Calculated properties

| Formula | Space group | Method | Remark | Mixing enthalpy with respect to P2/c ScNbS4 and P2/c InNbS4 [meV per atom] |
|---|---|---|---|---|
| ScInNb2S8 | P2 | DFT-LDA | doubtful: the cell and its end members may not have kept one structure | 7.109 |